Task: estimate the vdW-DF2 result for thiophene adsorbed on bare cubic TaN(100), distorted (associative (non-dissociative) adsorption at 0.65 nm⁻²) (remark: the thin slab distorts; the surface is metastable, as it has a lower form).
Answer: length of the shortest adsorbate-to-surface C-Ta bond 2.36 angstrom